Calculations on GaAl3Sb2As2 (P-4m2, #115) with r2SCAN+D3(BJ) yield a computed band gap of 1.3 eV.